With HSE06, we obtain for Se on Si's site next to interstitial O in diamond cubic Si (Fd-3m) (net spin 0 μB at charge +2 and 1 μB at charge +1) (remark: such energies were too low in their lab check) an Eem for electron capture at q = +2 (vertical, if radiative) of 0.50 eV, a Franck-Condon photoionization energy for electron release from charge +1 of 0.59 eV, a vertical optical emission energy, defect to valence band, charge +1 before capture of 0.55 eV and an E_abs for hole photoemission to the valence band from q = +2 (vertical) of 0.64 eV.

Calculations on gaseous ZnCpCl (name: chloro(cyclopentadienyl)zinc) with ωB97X-D3(BJ) yield a Hirshfeld atomic charge of Zn of 0.52 e, a Hirshfeld charge of the cyclopentadienyl ligand of -0.19 e and a Hirshfeld atomic charge of Cl of -0.33 e.

Calculations on TiO2 in the rutile structure (P1 phase, epitaxially strained in the (101) plane to match WO2, axes of the ideal rutile parent cell) with LDA (remark: not checked against measurements) yield a lattice constant a of 4.620 Å, a b-axis lattice constant of 4.860 Å, a cell parameter along the c axis of 2.886 Å, a unit-cell volume per formula unit (V/Z) of 32.34 Å^3 and a maximum absolute deviation of the lattice angles α, β, γ from 90° of 3.3 deg.

Calculations on the reaction [C6H6N]* + MoO2Br2 → Br* + [C6H6N]MoO2Br at a full inhibitor layer of aniline (bound by aniline + OH* → C6H6N* + H2O; 4.5 per nm²) on amorphous Al2O3 with 7.2 OH per nm² (1.11 nm² cell, gas at 10 Pa) with transition-state theory on r2SCAN+rVV10 (remark: not checked against measurements; from a constrained structure, not a true saddle; one patch of a glass that a learned potential made; the slab has a lower form; the top may be a constrained point on the way into the layer; with estimated vibrations) yield a log10 of net reaction events per site per second at 250 °C, disregarding competing reactions of -13.1, a log10 of net reaction events per site per second at 400 °C, disregarding competing reactions of -10.4 and a log10 of net reaction events per site per second at 550 °C, disregarding competing reactions of -8.7.

With r2SCAN+rVV10, we obtain for RuCp2 adsorbed on hydroxylated bixbyite In2O3(111), with 3.4 bridging OH per nm² (molecular adsorption, coverage 0.56 nm⁻²) (remark: not checked against measurements) an adsorption energy E_ads (negative = exothermic) of -0.97 eV.

With RPBE, we obtain for a single Cu adatom on Cu(111) with a 3:1 Cu:Sb mixed surface layer (remark: the same calculation in r2SCAN+rVV10 missed its lab check on metal adatoms; the added element's arrangement is assumed) an energy of adsorption from the free atom (negative for stable adsorption) of -1.935 eV.

Calculations on an O atom (bonded to 1 In, 1 Ga and 2 Zn at 1.82 to 2.43 Å) in amorphous InGaZnO4 (defect-free, quenched sample 3) with r2SCAN with semicore states (remark: such values missed their lab check; a learned potential made the glass) yield a C_Q(¹⁷O) of 3.96 MHz.

With r2SCAN+rVV10//rev-vdW-DF2, we obtain for the reaction CoCp(CO)2* → Co(CO)2* + (Cp)* on Si-terminated CoSi2(111) (remark: this method puts whole depositions too far uphill) a surface reaction energy ΔE, each adsorbate in its own cell of -1.05 eV.

Calculations on Si/Ti-terminated Ti5Si3(0001) with adsorbed HF with optB88-vdW//rev-vdW-DF2 (remark: the same calculation in rev-vdW-DF2 missed its lab check on binding energies; the program warned about an electronic state) yield a free energy of adsorption with harmonic vibrational contributions at 200 °C and 10 Pa of 0.45 eV, a free energy of adsorption with harmonic vibrational contributions at 300 °C and 10 Pa of 0.66 eV and a free energy of adsorption with harmonic vibrational contributions at 400 °C and 10 Pa of 0.87 eV.

Calculations on Ru(CO)2(PF3)⁻(g) → Ru(CO)(PF3)⁻(g) + CO(g) with ωB97M-V//ωB97X-D3(BJ) (remark: not checked against measurements) yield a reaction energy for dissociation at 0 K of 1.89 eV.

Calculations on a top Al atom (originally bonded to 5 F) carrying 1 CH3 (the surface has 1 F fewer) on 5-coordinate surface site on α-AlF3(01-12) (surface unit cell of 1.92 nm²) with r2SCAN+rVV10 (remark: a state may be metastable) yield a Bader atomic charge of Al of 2.59 e, a total ligand charge from Bader analysis of -0.75 e, an outward shift of the Al atom of 0.40 Å, a shortest surface bond of the Al atom of 1.81 Å and a number of remaining Al–surface bonds of 5.

Calculations on O trapped at a vacancy of C in WC (P-6m2, hexagonal) with RPBE on rescaled r2SCAN geometries (remark: not checked against measurements) yield a log10 of the vacancy-to-host-atom ratio at which half of the oxygen is trapped at 100 °C of -84.9, a log10 of the vacancy-to-host-atom ratio at which half of the oxygen is trapped at 400 °C of -47.4 and a log10 of the vacancy-to-host-atom ratio at which half of the oxygen is trapped at 800 °C of -30.0.

Calculations on a C atom (bonded to 3 H and Al; one of 2 alike) of intact adsorbed AlHMe2 on NH2/NH-terminated β-Si3N4(0001) with 6.0 NH2 nm⁻² and 6.0 NH nm⁻² (adsorbed at an areal density of 0.67/nm²) with PBEsol ΔSCF on r2SCAN+rVV10 geometries (remark: not checked against measurements) yield a core-level C 1s binding-energy shift (relative to C bonded to 3 H and Al in gaseous AlHMe2) of -2.52 eV.

With r2SCAN-D4//ωB97X-D3(BJ), we obtain for the product complex of the gas-phase reaction Al(CH3CH(CH3)O)(CH3)2 + Si(OCH3)(OSiH3)3 → Al(CH3CH(CH3)O)(CH3O)(CH3) + Si(CH3)(OSiH3)3 (singlet; second reactant: a molecular model of a methoxy group; surface modeled: silica) (remark: not checked against measurements) a ΔH_298 with respect to the isolated reactants of -131.8 kJ/mol.

With harmonic transition-state theory on rev-vdW-DF2, we obtain for the surface step NiCl2* + Si* ⟶ NiCl* + SiCl* on NiSi2(111) terminated by Si (remark: this method missed its lab check on barriers; the path may rise further; the barrier may be too low, as DFT didn't follow the whole path; only an estimate, as no saddle converged) a log10 of the site-normalized backward rate constant in s⁻¹ at unit coverages, 300 °C of 8.1.

Calculations on OH group replacing one S atom in a suspended 1T-HfS2 monolayer with rev-vdW-DF2 (remark: depends on the cell's size; such values missed their lab check) yield a (0/-) CTL above the VBM of 1.54 eV, a (0/-) CTL below the CBM of -0.32 eV and a (0/-1) charge transition level relative to the vacuum level of -4.98 eV.

Calculations on an O atom (bonded to 2 Ga and 2 Zn at 1.84 to 2.13 Å) in non-crystalline Ga-Zn oxide of metal composition Ga:Zn = 1:5 (non-defective cell, melt-quench realization 1) with LAK on r2SCAN geometries (remark: such values missed their lab check; a learned potential made the glass) yield a C_Q(¹⁷O) of 0.68 MHz.

With PBEsol ΔSCF on r2SCAN+rVV10 geometries, we obtain for a C atom (bonded to 3 H and N; one of 3 alike) of intact adsorbed NMe3 on clean Ru(0001) surface (adsorbed at an areal density of 0.99/nm²) (remark: not checked against measurements) a core-level C 1s binding-energy shift (relative to C bonded to 3 H and N in gaseous NMe3, after adding the adsorbate-free surface's work function) of -0.72 eV.

With PBE0-D3(BJ)//ωB97X-D3(BJ), we obtain for the gas-phase dissociation As(NH2) → As + NH2 (remark: not checked against measurements; a ground state's spin is unsure) a bond dissociation energy (BDE) at 0 K of 2.64 eV.

With PBEsol on r2SCAN+rVV10 geometries, we obtain for perovskite-phase SrTiO3 with Sn occupying 7 of the Ti sites in 8 formula units (single SQS realization in space group P-1, no external stress, a ≤ b ≤ c in the pseudocubic frame) (remark: not checked against measurements) an average strontium Born charge along a of 2.51 e, a bb component of the Born effective charge tensor averaged over Sr sites of 2.54 e, an avg. Sr Born effective charge (BEC, cc component) of 2.56 e, an average tin Born charge along a of 4.39 e, a bb component of the Born effective charge tensor averaged over Sn sites of 4.39 e and an avg. Sn Born effective charge (BEC, cc component) of 4.39 e.

Calculations on the gas-phase dissociation InCl2(OH2)⁻ → InCl2⁻ + H2O with ωB97M-V//ωB97X-D3(BJ) (remark: not checked against measurements) yield a reaction energy for dissociation at 0 K of 0.49 eV.

With HISS, we obtain for In-site Si with added H close to the a-HfO2/a-In2O3 interface (in the amorphous In2O3, 3.1 Å away from interface 1) (remark: one site in one model; includes a wider rearrangement of the stack; not checked against measurements) a binding energy of H relative to a free H atom (positive if bound), charge state +2 before and after binding of 4.89 eV, a hydrogen binding energy (positive when bound, relative to the free atom) for EF at the top of the valence band of amorphous In2O3 of 6.12 eV, an energy released on binding a free H atom, with the Fermi level at mid-gap of amorphous In2O3 of 4.64 eV and an energy released on binding a free H atom, with the Fermi level at the conduction-band minimum of amorphous In2O3 of 3.11 eV.

With ωB97M-V/SMD//B3LYP-D4, we obtain for the aqueous cleavage of the Si-O bond of Si(OH)3-OSi(OH)F2 (a cluster model of SiO2) by water (helped by H3PO4) (3 further explicit waters, etchant at 1 mol/L, associative path) (remark: this method missed its lab check) a gas-phase electronic contribution to the activation free energy at 25 °C of 57.0 kJ/mol, a solvation contribution to the Gibbs free energy of activation (implicit solvent, 25 °C) of 7.2 kJ/mol, a ZPE correction to the activation free energy at 25 °C of 4.6 kJ/mol, a thermal contribution to the activation enthalpy (excluding zero-point energy) at 25 °C of -5.4 kJ/mol and a −TΔS‡ at 25 °C of 12.6 kJ/mol.

Calculations on the reaction SiCl3OCH3* → CH3O* + SiCl3* on Si-terminated TaSi2(10-12) with RPBE//rev-vdW-DF2 (remark: DFT didn't follow the whole path) yield a TS energy vs. gas-phase reactant of 1.09 eV.